Computed values

Crystal	System	Theory	Remark	Result
SnO$_{2}$ glass	reaction Sn-O + H2 → Sn-H + H-O of one molecule with one Sn-O bond, one 1.93 Å bond screened for low saddle-point and product energies, nearest neighbours 5 O for the attacked Sn and 2 Sn for the leaving O, whose bond angle is 128°	PBE0-D3(BJ) on r2SCAN+rVV10 geometries	a learned potential made the glass; reducing the cations instead may be far more favourable; the attacked bond doesn't fully break	calculated gap of the cell at Γ (at the transition state) 2.84 eV; calculated gap of the cell at Γ (in the product) 2.88 eV
ZnSnO$_{3}$ glass	reaction Zn-O + H2O → Zn-OH + H-O of one molecule with one Zn-O bond, at one 1.98 Å bond picked for a low product, with the attacked Zn bonded to 5 O, and the leaving O to 2 Zn and 2 Sn at angles of 94°, 102° and 108° to the bond	PBE0-D3(BJ) on r2SCAN+rVV10 geometries	a learned potential made the glass	calculated gap of the cell at Γ (before the molecule comes) 3.16 eV; calculated gap of the cell at Γ (with the molecule beside it, before it reacts) 3.11 eV
Si$_{46}$N$_{32}$C$_{26}$H$_{28}$ model of a-SiCN:H at 21 at% H	reaction Si-H + HBr → Si-Br + H2 of one molecule with one Si-H bond, one 1.5 Å bond sampled as typical, leaving H initially bonded to 1 Si, attacked Si lying 1.50 Å from its H neighbour and 1.82, 1.84 and 1.88 Å from its three C neighbours	PBE0-D3(BJ) on r2SCAN+rVV10 geometries	the glass is a bond-switching model; this glass's gap and easiest reactions may be those of defects	calculated gap of the cell at Γ (before the molecule comes) 3.17 eV; calculated gap of the cell at Γ (with the molecule beside it, before it reacts) 2.76 eV; calculated gap of the cell at Γ (at the transition state) 2.70 eV; calculated gap of the cell at Γ (in the product) 3.08 eV
HfSiO$_{4}$ glass	reaction Hf-O + CH3OH → Hf-OCH3 + H-O of one molecule with one Hf-O bond, at a typical 2.02 Å bond making Hf–O–Hf angles of 113° and 147°, target Hf bonded to 6 O, leaving O to 3 Hf	PBE0-D3(BJ) on r2SCAN+rVV10 geometries	a learned potential made the glass	calculated gap of the cell at Γ (before the molecule comes) 6.71 eV; calculated gap of the cell at Γ (with the molecule beside it, before it reacts) 6.71 eV